compound	space group	method	energy of mixing from Al2O3 and Ga2O3 in the C2/m structure [meV/atom]
Al3GaO6	Cm	revPBE+D3	-0.270